delafossite copper indium oxide, substitutional Pb on the In site (PbIn), 1 of 7 replaced; PBEsol (remark: doubtful: it includes the strain energy of another functional's geometry); substitutional energy: 1.9 eV
titanium tin sulfide (TiSnS4) (P2/m), substitutional Nb on the Ti site (NbTi), 1 of 4 replaced; optB88-vdW (remark: doubtful: it includes the strain energy of another functional's geometry); substitutional energy: 0.7 eV